r2SCAN+rVV10 gives the reaction HfCl4 → HfCl3* + Cl* at a full inhibitor layer of trimethoxy(propyl)silane (bound by Si(nPr)(OMe)3 → SiC6H15O3* + ½ H2; 1.8 per nm²) on clean (111) surface of platinum (1.67 nm² cell) a Bader charge of the reacting Pt atom at the transition state of 0.09 e, a Bader charge of the reacting Hf atom at the transition state of 2.36 e and a Bader charge of the reacting Cl atom at the transition state of -0.48 e.

CCSD(T)//ωB97X-D3(BJ) gives the gas-phase dissociative ionization e⁻ + Pd(allyl)(NH2) → Pd(allyl) + NH2⁺ + 2 e⁻ (remark: not checked against measurements) a thermochemical threshold energy at 0 K of 14.26 eV.

r2SCAN meta-GGA predicts that tungsten (W) in Im-3m (under a constant hydrostatic pressure of 4 GPa, in tension along [111], other stresses relaxed, stress and strain counted from the hydrostatic state) has a transverse strain (perpendicular to the load and to [1-10], at 15% tensile strain) of -3.9 %, a transverse strain (perpendicular to the load and to [1-10], at 17.5% tensile strain) of -4.4 %, a transverse strain (perpendicular to the load and to [1-10], at 20% tensile strain) of -4.9 %, a transverse strain (perpendicular to the load and to [1-10], at 22.5% tensile strain) of -5.4 %, a transverse strain (perpendicular to the load and to [1-10], at 25% tensile strain) of -5.9 % and a transverse strain (perpendicular to the load and to [1-10], at 27.5% tensile strain) of -6.5 %.

DFT (PBEsol) predicts that WSi2 with an amorphous structure (melt-quenched) (remark: not fully relaxed; a learned potential made the glass) has a shortest distance from W to the nearest W of 2.59 Å, a shortest distance from W to the nearest Si of 2.36 Å and a shortest distance from Si to the nearest Si of 2.26 Å.

optB88-vdW//rev-vdW-DF2 gives SiCl2* → SiCl* + Cl* on Ru(0001) precovered with 15.7 Si/nm² (1.02 nm² cell) (remark: the same calculation in rev-vdW-DF2 missed its lab check on clean surfaces' barriers; the layer is metastable) an activation barrier from the adsorbed reactant of 0.31 eV, a reverse activation barrier from the separately adsorbed products of 0.44 eV, an energy of the transition state relative to the gas-phase reactant of -1.75 eV and an energy of the transition state less that on the clean surface, both relative to the gas of 1.42 eV.

r2SCAN-D4/SMD//B3LYP-D4 predicts that the aqueous SiF3-OSiH3 + H3PO4 reaction (Si–O cleavage, SiO2 cluster model) (3 further explicit waters, etchant at 1 mol/L, an alternative to the lowest path found, associative path) (remark: this method missed its lab check; rough, as a constrained structure stands in for a saddle) has a Gibbs energy barrier at 25 °C (largest rise from the reactants or any minimum reached first) of 45.4 kJ/mol.

optB88-vdW//rev-vdW-DF2 predicts that CH4 adsorbed on Ir(111) precovered with 5.8 CH3C per nm² (1.03 nm² cell) (remark: the same calculation in rev-vdW-DF2 missed its lab check on clean surfaces) has an adsorption energy (negative if bound) of -0.30 eV and a change in adsorption energy from the clean surface (positive if weaker) of -0.12 eV.

r2SCAN+rVV10 gives the etch step (*O)3SiH + HCl(g) → (*O)3SiCl + H2(g) (HCl replacing H) on single-silanol-terminated (101) surface of α-cristobalite SiO2 with a hydroxyl density of 4.9 nm⁻² (1.63 nm² cell) (remark: not checked against measurements) an adsorption energy before reaction (negative if bound) of -0.49 eV, a reaction energy (from the separated reactants to the separated products) of -0.95 eV, a reaction energy (from the separated reactants to the adsorbed products, before desorption) of -1.02 eV and a desorption energy of the gaseous product of 0.07 eV.

PBEsol (partly with r2SCAN force constants) + T-matrix and Boltzmann transport gives sodium at the gallium position (NaGa) in wurtzite gallium nitride (charge -2, no free-carrier scattering, 1e20 defects/cm³, averaged over directions) (remark: the same calculation in r2SCAN missed its lab check on dopants that give free carriers; the defect's scattering is probably a little low) a lattice thermal conductivity at 300 K (with only the defect's force-constant change) of 110 W/(m K).

HSE06 on r2SCAN geometries gives a Zn atom (neighbours O at 1.93, 1.96 and 2.05 Å; nearest metal Ga at 2.48 Å; 2.25 Å from the defect) at an O vacancy (charge +1; the missing O was bonded to 1 In, 1 Ga and 2 Zn; nearest metals Ga at 1.9 Å, Zn at 2.2 Å, Zn at 2.2 Å, In at 2.4 Å and In at 3.5 Å) in amorphous InGaZnO_x (In/Ga/Zn molar ratio 3/2/1) (remark: a learned potential made the glass; it may ionize in a larger cell; this form is never the stable one in HSE06) a net s spin on the atom (in its PAW sphere) of 0.076 electrons, a net p spin on the atom (in its PAW sphere) of 0.071 electrons and a net d spin on the atom (in its PAW sphere) of 0.010 electrons.

RPBE predicts that P at the coincidence boundary between Ru (0001) and WC-prototype TaN (0001) terminated by Ta (one solute atom per 1.01 nm², matched at 16:13 surface cells, rotated by 13.9°, TaN strained by 2.2% and 2.2%) (remark: not checked against measurements; an idealized interface, with no sites tried inside the TaN) has a segregation energy from a substitutional site in bulk Ru (negative if bound) (most stable site) of -1.40 eV.

optB88-vdW//rev-vdW-DF2 gives Co(Me-amd)2 adsorbed on Co/Si-terminated CoSi(100) precovered with 6.4 Cl per nm² (1.56 nm² cell, Me-amd: N,N'-dimethylacetamidinate) (remark: the same calculation in rev-vdW-DF2 missed its lab check on clean surfaces; it binds differently on the clean surface) a change in adsorption energy from the clean surface (positive if weaker) of 2.25 eV.

r2SCAN+rVV10 gives the band of the Ge-N stretch of NH2 bonded to Ge (mixed with the wag of NH2 bonded to Ge; the higher in wavenumber of 2 such; one mode per cell) at the reacting site after the step NH3(g) → NH2* + H* (at the two atoms of one dimer (bare Ge and bare Ge)) on H/Si(001)-(2×1) (fully covered apart from the reacting sites) (2.4 nm² cell) (remark: the product may have lower forms) a mean length of the stretching bonds of 1.862 Å, a Cartesian force constant between the bond's two atoms (along the bond) of 16.0 eV/Å² and a share of the named motion in the band of 48 %.

DFT (PBEsol) gives the densely packed step exposing a triangular microfacet (step B) on the (111) facet of nickel disilicide (NiSi2) (fluorite structure, unreconstructed, terrace ending in a whole Si-Ni-Si layer, one layer high, from the vicinal (221) surface with terraces 11.0 Å wide, third lowest-energy edge termination in PBEsol at midway chemical potentials, whose least coordinated atom is Si with 4 neighbours, with 1 more Si atom per period than the crystal and its terraces would have, for the Ni atom with 6 neighbours within 2.80 Å) an outward displacement from the bulk site (normal to the vicinal surface) of -0.14 Å, a mean change in its bond lengths from the bulk of -1.9 % and a centre of its occupied d states (relative to the Fermi level) of -2.88 eV.

r2SCAN ΔSCF on r2SCAN+rVV10 geometries gives a surface Al atom (bonded to 6 Ru and 3 Al, and to F of the adsorbate; level with the adsorbate-free surface's top heavy atom; one of 3 alike) beside reacted SF4 (split into FS (on Ru), F (on Al) and 2 × F (on Al and Ru)) on bare RuAl(110) surface (coverage 1.00 per nm²) (remark: its lab check passed, but had no case like this; other products may be lower) a core-level Al 2p3/2 binding-energy shift (relative to the substrate's own line) of 0.99 eV, an initial-state part of the Al 2p3/2 shift (relative to the substrate's own line) of 0.86 eV and a final-state (screening) part of the Al 2p3/2 shift (relative to the substrate's own line) of 0.13 eV.

r2SCAN ΔSCF on r2SCAN+rVV10 geometries predicts that a Cl atom (in AlCl2H5HfN3; bonded to Al; accepting 2 H bonds from N) of the adsorbed product of the step Hf-N-H* + AlCl3 → Hf-N-AlCl2* + HCl (earlier: HfCl4 binds at N-H and loses Cl as HCl, then NH3 replaces the grafted group's Cl with NH2, releasing HCl (three times)) on β-Si3N4(0001) (6.0 NH2/nm², 6.0 NH/nm²) (coverage 0.67 per nm²) (remark: its lab check passed, but had no case like this; the product may have lower forms) has a core-level Cl 2p3/2 binding energy (from the vacuum level of the adsorbate-free surface, calibrated to one measured line) of 202.69 eV.